- YInAl₂O₆ (space group No. 164): DFT-r2SCAN conduction-band effective mass 0.44 m0